First-principles data

[DFT (PBEsol)] InScN2 (space group Cm): a-axis lattice constant = 12.41 Å, b-axis lattice constant = 3.543 Å, cell parameter along the c axis = 6.107 Å, mass density = 5.299 g/cm^3, average nearest-neighbor distance ⟨d_NN⟩ = 2.105 Å, lattice angle β of the conventional cell = 118.8 degrees
[r2SCAN meta-GGA] TiSiC2 (space group R3m), P(C) defect (next to 3 Si and 1 Ti), 3.85% P-doped: a-axis lattice constant = 3.204 Å, cell parameter along the c axis = 16.16 Å, ⟨d⟩ from the doped site to its 4 NNs = 2.273 Å, relative change in mean atomic volume = 2.132 %
[DFT (PBEsol)] cubic BaPtAs: a-axis lattice constant = 6.719 Å [experiment: a = 6.716 Å (SrSi2-type derivative)]
[DFT (PBE)] CuAu-ordered InGaSb2, Cd(Ga) defect, 25% Cd-doped: a-axis lattice constant = 4.576 Å, cell parameter along the c axis = 6.454 Å, ⟨d⟩ from the doped site to its 4 NNs = 2.799 Å, relative change in mean atomic volume = 1.718 %
[r2SCAN meta-GGA] SnGe2O6 (space group C2): a-axis lattice constant = 9.171 Å, b-axis lattice constant = 4.935 Å, cell parameter along the c axis = 5.850 Å
[PBE+D3(BJ)] HfZrSSe3 (space group P3m1): a-axis lattice constant = 3.701 Å, cell parameter along the c axis = 11.94 Å
[DFT (PBE)] NaCuO2 (space group C2/m), Zn substituting for Cu, 1 in 6: a-axis lattice constant = 6.604 Å, b-axis lattice constant = 2.805 Å, cell parameter along the c axis = 6.161 Å, ⟨d⟩ from the doped site to its 4 NNs = 1.939 Å, relative change in mean atomic volume = 0.454 %
[DFT (PBEsol)] trigonal Te (space group P3_121): a-axis lattice constant = 4.314 Å, cell parameter along the c axis = 5.964 Å [experiment: a = 4.45, c = 5.93 Å (298 K)]
[r2SCAN meta-GGA] Al8As7Sb (space group C2), Sn substituting for As (site 1 of 4), 14.3% Sn: a-axis lattice constant = 13.00 Å, b-axis lattice constant = 5.897 Å, cell parameter along the c axis = 11.55 Å, ⟨d⟩ from the doped site to its 4 NNs = 2.643 Å, relative change in mean atomic volume = 3.538 %
[DFT (PBEsol)] alpha-NaS (space group P-62m), Cl(S) defect (site 2 of 2), 8.33% Cl-doped: a-axis lattice constant = 7.561 Å, cell parameter along the c axis = 5.286 Å, mean dopant–nearest-neighbour distance = 2.817 Å, relative change in mean atomic volume = -0.392 %
[DFT (PBE)] WC-type NbN, ε_biaxial = +1.5%, strain plane (0001): a-axis lattice constant = 2.999 Å, cell parameter along the c axis = 2.869 Å [experiment: unstrained NbN (WC type, P-6m2): a = 2.95 Å (Nb-rich limit of homogeneity range)]
[DFT (PBEsol)] Ga3Al2P3As2 (space group Cm), In(Ga) defect (next to 4 As), substitution level 1/9: a-axis lattice constant = 6.816 Å, b-axis lattice constant = 3.935 Å, cell parameter along the c axis = 16.23 Å, ⟨d⟩ from the doped site to its 4 NNs = 2.570 Å, relative change in mean atomic volume = 1.551 %
[DFT (PBEsol)] Mn2AlB2 MAB phase, Pb(Al) defect, 20% Pb-doped: a-axis lattice constant = 2.856 Å, b-axis lattice constant = 11.57 Å, cell parameter along the c axis = 2.815 Å, ⟨d⟩ from the doped site to its 2 NNs = 2.507 Å, relative change in mean atomic volume = 5.358 %
[DFT (PBEsol)] MnFePtNi (space group R3m) (remark: not the ground state): a-axis lattice constant = 2.670 Å, cell parameter along the c axis = 24.67 Å, mass density = 11.92 g/cm^3, average nearest-neighbor distance ⟨d_NN⟩ = 2.510 Å, shortest nearest-neighbor distance = 2.421 Å
[PBE+D3(BJ)] alpha-SnO (space group P4/nmm): a-axis lattice constant = 3.822 Å, cell parameter along the c axis = 4.740 Å, mass density = 6.460 g/cm^3, average nearest-neighbor distance ⟨d_NN⟩ = 2.235 Å, average layer-to-layer distance = 4.740 Å [experiment: a = 3.796 Å (litharge type (B10)), density = 6.398 g/cm³ (romarchite, X-ray density)]
[r2SCAN meta-GGA] Cd5Hg2ZnSe8 (space group P1): a-axis lattice constant = 4.298 Å, b-axis lattice constant = 8.251 Å, cell parameter along the c axis = 13.39 Å
[DFT (PBEsol)] AgCrTe2 (space group P-3m1): a-axis lattice constant = 4.153 Å, cell parameter along the c axis = 6.097 Å, mass density = 7.566 g/cm^3, average nearest-neighbor distance ⟨d_NN⟩ = 2.801 Å, shortest nearest-neighbor distance = 2.758 Å
[DFT (PBEsol)] Ga2AlSb3 (space group I-4m2), ε_biaxial = -1%, strain plane (001): a-axis lattice constant = 4.300 Å, cell parameter along the c axis = 18.53 Å
[DFT (PBEsol)] TaNbAsP (space group Imm2): a-axis lattice constant = 3.358 Å, b-axis lattice constant = 3.388 Å, cell parameter along the c axis = 11.46 Å
[DFT (PBEsol)] RbAu3Se2 (space group P-3m1), Sb(Se) defect, 25% Sb-doped (remark: doubtful): a-axis lattice constant = 5.818 Å, cell parameter along the c axis = 5.878 Å, relative change in mean atomic volume = 2.020 %
[DFT (PBEsol)] GeSi3O8 (space group C2/m), N(O) defect (site 1 of 3), 4.17% N-doped: a-axis lattice constant = 8.509 Å, b-axis lattice constant = 5.479 Å, cell parameter along the c axis = 4.266 Å, ⟨d⟩ from the doped site to its 3 NNs = 1.827 Å, relative change in mean atomic volume = 0.598 %
[DFT (PBE)] MgZnSe2 (space group R-3m), Al(Zn) defect, substitution level 1/7: a-axis lattice constant = 3.852 Å, cell parameter along the c axis = 18.89 Å, ⟨d⟩ from the doped site to its 6 NNs = 2.626 Å, relative change in mean atomic volume = 0.251 %
[DFT (PBEsol)] Ta2NbC3 (space group P-62m): a-axis lattice constant = 5.245 Å, cell parameter along the c axis = 2.996 Å, mass density = 11.42 g/cm^3, average nearest-neighbor distance ⟨d_NN⟩ = 2.155 Å, shortest nearest-neighbor distance = 2.141 Å
[r2SCAN meta-GGA] Cd8SSeTe6 (space group Pmm2): a-axis lattice constant = 9.093 Å, b-axis lattice constant = 9.104 Å, cell parameter along the c axis = 6.388 Å, mass density = 5.577 g/cm^3, average nearest-neighbor distance ⟨d_NN⟩ = 2.720 Å, average nearest-neighbor distance around Cd (CN = 4) = 2.783 Å
[DFT (PBE)] rock-salt KCl (space group Fm-3m), Se substituting for Cl, 1 in 16: a-axis lattice constant = 6.413 Å, ⟨d⟩ from the doped site to its 6 NNs = 3.300 Å, relative change in mean atomic volume = 1.480 %
[DFT (PBEsol)] YScF6 (space group C2): a-axis lattice constant = 5.937 Å, b-axis lattice constant = 5.937 Å, cell parameter along the c axis = 8.345 Å, mass density = 2.798 g/cm^3, average nearest-neighbor distance ⟨d_NN⟩ = 2.058 Å, average nearest-neighbor distance around Sc (CN = 6) = 2.063 Å
[DFT (PBEsol)] CoNi3Al4 (space group P4/mmm), Pt substituting for Ni (next to 8 Al and 6 Ni), under +1.5% of biaxial strain in the (001) plane, 8.33% Pt: a-axis lattice constant = 4.099 Å, cell parameter along the c axis = 5.656 Å, ⟨d⟩ from the doped site to its 14 NNs = 2.693 Å, relative change in mean atomic volume = 1.089 %
[DFT (PBEsol)] A15 Mo3Si (space group Pm-3n), W substituting for Mo, 8.33% W: a-axis lattice constant = 4.861 Å, ⟨d⟩ from the doped site to its 14 NNs = 2.824 Å, relative change in mean atomic volume = 0.184 %
[DFT (PBEsol)] Si2GeSn (space group Pmm2): a-axis lattice constant = 4.054 Å, b-axis lattice constant = 4.076 Å, cell parameter along the c axis = 5.782 Å
[DFT (PBE)] GeSiN2O (space group Cm), Ga(Si) defect, 25% Ga-doped: a-axis lattice constant = 5.734 Å, b-axis lattice constant = 9.349 Å, cell parameter along the c axis = 5.109 Å, ⟨d⟩ from the doped site to its 4 NNs = 1.892 Å, relative change in mean atomic volume = 4.595 %
[DFT (PBE)] PdNi3Ge2Si2 (space group Pm), Bi(Ge) defect (next to 2 Ge, 4 Ni and 2 Pd), 25% Bi-doped: a-axis lattice constant = 5.386 Å, b-axis lattice constant = 3.529 Å, cell parameter along the c axis = 6.151 Å, ⟨d⟩ from the doped site to its 8 NNs = 2.804 Å, relative change in mean atomic volume = 6.441 %
[DFT (PBE)] KPt2Se3 (space group R-3m): a-axis lattice constant = 7.530 Å, cell parameter along the c axis = 19.70 Å